Calculated properties

Calculations on Sc4CoNi2Au (space group R-3m) with r2SCAN yield a ΔE_f of -0.50 eV per atom. With r2SCAN, we obtain for La1 Na2 S4 Sm1 (space group P2/m) a ΔE_f of -2.12 eV per atom. Calculations on Ag1 S3 Sc1 Sn1 (space group Pnma) with r2SCAN yield a ΔE_f of -1.05 eV per atom. With r2SCAN, we obtain for Cu2 La1 Y3 (space group P4/mmm) a ΔE_f of -0.12 eV per atom. With r2SCAN+rVV10, we obtain for C15H12AgF3N4O3S (space group P-1) a ΔE_f of -0.32 eV per atom. With r2SCAN, we obtain for In2 Sr3 (space group C2/c) a ΔE_f of -0.48 eV per atom. Calculations on In2(TeO3)3 (space group Pnma) with r2SCAN yield a ΔE_f of -1.39 eV per atom. With r2SCAN+rVV10, we obtain for Ga1 I6 Rb2 Sc1 (space group R-3) a ΔE_f of -1.31 eV per atom. Calculations on Ac1 Fr2 I6 Na1 (space group Fm-3m) with r2SCAN+rVV10 yield a ΔE_f of -1.70 eV per atom. With r2SCAN, we obtain for Ca1 Pd2 Zn2 (space group I4/mmm) a ΔE_f of -0.57 eV per atom. Calculations on Co1 Cu1 Ni1 (space group P4/nmm) with r2SCAN yield a ΔE_f of 0.02 eV per atom. Calculations on Ga1 Mo1 Nb3 (space group Imma) with r2SCAN yield a ΔE_f of -0.18 eV per atom.